With r²SCAN+rVV10, we obtain for the (110) face of gallium(II) selenide (space group Pnnm) a surface formation energy of 0.40 J m-2.

With DFT-r2SCAN, we obtain for Ir<sub>3</sub>Cr<sub>2</sub>Ti (space group Cmcm) a site magnetic moment (max.) of 2.65 Bohr magnetons, a μ<sub>0M</sub> of 0.00 T, an absolute spin polarisation at the Fermi level of 0.00 % and a ferromagnetic stabilization energy relative to the lowest competing magnetic order of -196.7 meV per magnetic atom.

With DFT-r2SCAN, we obtain for InNb3O6 (space group P-421m) an E<sub>f</sub> of -2.44 eV/atom.

Calculations on S<sub>6</sub>O<sub>18</sub> (space group P-1) with GW (G0W0 from r²SCAN) yield a calculated VBM–CBM gap of 9.51 eV.

With r²SCAN+rVV10, we obtain for the (100) face of Ca<sub>5</sub>P<sub>3</sub> (space group Cmcm) a WF of 2.95 eV.

With DFT-r2SCAN, we obtain for Pd<sub>2</sub>CoTe<sub>2</sub> (space group C2) an E<sub>f</sub> of -0.20 eV/atom.

Calculations on Au2GeP2 (space group I41md) with DFT-r2SCAN yield a magnetic moment of 0.00 Bohr magnetons per atom.

Calculations on ZnBiLaO<sub>4</sub> (space group P2<sub>1</sub>2<sub>1</sub>2<sub>1</sub>) with r²SCAN+rVV10 yield an atomic volume of 16.1 Å^3/atom.

Calculations on HoCCl6 (space group P-1) with r²SCAN+rVV10 yield a density of 3.04 g/cc and an energy relative to competing phases of 14 meV atom⁻¹.

With G0W0 from HSE06, we obtain for ordered LiHg<sub>0.5</sub>Zn<sub>0.5</sub>I<sub>2</sub> (space group I-42m) a minimum direct G0W0 band gap (HSE06 starting point) of 4.47 eV and a minimum direct gap minus fundamental gap (G0W0 on HSE06) of 0.22 eV.

With r²SCAN+rVV10, we obtain for O<sub>2</sub>Al<sub>2</sub>F<sub>8</sub> (space group P-1) an atomic volume of 11.7 Å^3/atom.

With DFT-r2SCAN, we obtain for Mn2Co3Al (space group P63/mmc) a calculated VBM–CBM gap of 0.00 eV.

With r²SCAN, Reuss's bound at 300 K, we obtain for InAl(BO3)2 (space group R-3) a r2SCAN Reuss-averaged bulk modulus at 300 K of 183.8 GPa.

With DFT-r2SCAN, we obtain for Ti5Si (space group R32) an E<sub>f</sub> of -0.30 eV/atom.

Calculations on CuPdVP<sub>2</sub> (space group Pmn2<sub>1</sub>) with r²SCAN+rVV10 (remark: the magnetic order is undecided) yield a magnetic moment of 0.00 Bohr magnetons per atom.

With DFT-r2SCAN, we obtain for LiAlB4C4 (space group Cmce) a density of 2.40 g/cc, an energy relative to competing phases of 46 meV atom⁻¹ and an energy of cohesion of 6.22 eV/atom.

With r²SCAN+rVV10, we obtain for GeW<sub>2</sub>S<sub>6</sub> (space group P2<sub>1</sub>/c) a calculated VBM–CBM gap of 1.33 eV.

With the RPA on two polymorphs, we obtain for orthorhombic-I ZrO2 (space group Pbca) a RPA correction to the energy relative to the starting structure of 0.0 meV atom⁻¹ and a RPA relative energy (starting structure as zero) of 0.0 meV atom⁻¹.

With r²SCAN+rVV10, we obtain for ScInSe3 (space group Fddd) an atomic volume of 25.1 Å^3/atom.

With r²SCAN+rVV10, we obtain for Mn<sub>2</sub>Te<sub>2</sub>Se (space group P-3m1) a site magnetic moment (max.) of 4.33 Bohr magnetons, a μ<sub>0M</sub> of 0.31 T, an absolute spin polarisation at the Fermi level of 65 % and a ferromagnetic stabilization energy relative to the lowest competing magnetic order of -84 meV per magnetic atom.

With DFT-r2SCAN, we obtain for PbTi₁₁N₁₁ (space group P4/nmm) (no spin) an E<sub>f</sub> of -1.79 eV/atom.

With r²SCAN+U+rVV10, we obtain for Ru<sub>2</sub>Cr<sub>2</sub>O<sub>11</sub> (space group Pmmn) a density of 4.13 g/cc, an energy relative to competing phases of 114 meV atom⁻¹ and a total DOS at the Fermi energy of 0.07 per eV per atom.

With r²SCAN+U, we obtain for Fe<sub>3</sub>Li<sub>2</sub>O<sub>5</sub> (space group C2/m) an atomic volume of 9.2 Å^3/atom.

Calculations on BaBiPdNbO6 (space group R3) with DFT-HSE06 yield an atomic volume of 14.4 Å^3/atom.